According to ωB97M-V//r2SCAN+rVV10, acetylacetone (enol) adsorbed on diamond(100)-(2×1), with one H on each dimer atom (coverage 0.99 per nm², intact) (remark: not checked against measurements) has an Ead (negative values indicate attraction to the surface) of -0.61 eV. According to HSE06-D3(BJ)//r2SCAN+rVV10, the reaction Sn* + 4 F* + Si(CH3)3(OCH3)(g) → Sn vacancy + SnF3(OCH3)(g) + SiF(CH3)3(g) at a top Sn atom (originally bonded to 5 O and 1 F) on fluorinated (110) face of rutile-phase SnO₂ carrying 9.3 fluorine atoms per square nanometer (1.29 nm² cell) (remark: r2SCAN+rVV10 missed its lab check on which materials etch; sensitive to the slab's thickness) has an overall reaction energy per atom removed of 5.42 eV. At the ωB97M-V//ωB97X-D3(BJ) level, the gas-phase protolysis Pt(CH3)2(cod) + HCl → Pt(CH3)(cod)Cl + CH4 (cod: 1,5-cyclooctadiene) (remark: this method missed its lab check on transition metals' reaction enthalpies) shows a ΔH_rxn at 298 K of -121.7 kJ mol⁻¹, a ΔG_rxn (100 °C, 1 bar) of -121.3 kJ mol⁻¹, a ΔG_rxn (200 °C, 1 bar) of -120.9 kJ mol⁻¹, a ΔG_rxn (300 °C, 1 bar) of -120.1 kJ mol⁻¹ and a ΔG_rxn (400 °C, 1 bar) of -119.2 kJ mol⁻¹. At the B3LYP-D4/C-PCM with no outer waters level, [Ca(OH)(H₂O)₆]+ in water (capped trigonal prismatic, singlet) shows a highest harmonic vibrational frequency of 3850 cm⁻¹. According to r2SCAN, an O atom (bonded to 2 Ga and 1 Zn; 2.84 Å from the defect) at an O vacancy holding one H (charge +1; as H on metal; the missing O was bonded to 3 In and 1 Ga; nearest metals Ga at 1.9 Å, In at 2.3 Å, In at 2.4 Å, In at 2.5 Å and In at 3.0 Å) in InGaZnO₄ in a low-density amorphous state at 5.53 g/cm³ (remark: not checked against measurements; a learned potential made the glass; without the cell's charged background, about 0.2 eV higher per unit of positive charge; with the core hole its sign may differ) has an initial-state O 1s core-level binding energy shift relative to the O average in the defect-free film of 0.32 eV and an initial-state O 1s core-level binding energy shift relative to the same atom in the defect-free structure of 0.16 eV. At the RPBE level, Zr segregant at the N-terminated Cu(111)/WC-type TaN(0001) coincidence interface (one solute atom per 0.66 nm², matched at 4:3 surface cells, rotated by 30°, TaN strained by -0.6% and -0.6%) (remark: the same calculation in r2SCAN missed its lab check; an idealized interface, with no sites tried inside the TaN; the two sides sheared, so it depends on the coverage; the fracture surfaces are metastable) shows a change in Griffith work of interfacial separation per solute atom (Rice-Wang, negative if embrittling), solute on the TaN fracture surface of -0.50 eV. At the scalar-relativistic r2SCAN level, a single gas-phase pair of neutral Li and I atoms (lowest electronic state found, relative to the separate atoms) (remark: not checked against measurements) shows a V(r = 0.1 Å) of 10569.2 eV, a V(r = 0.125 Å) of 7309.9 eV, a V(r = 0.15 Å) of 5347.5 eV, a V(r = 0.2 Å) of 3177.8 eV, a V(r = 0.25 Å) of 2021.4 eV and a V(r = 0.3 Å) of 1341.7 eV. According to scalar-relativistic Hartree-Fock, an isolated pair of neutral Ta and Os atoms (lowest electronic state found, spin-unrestricted) (remark: unlike r2SCAN's) has a number of excess majority-spin electrons at a distance of 0.6 Å of 3.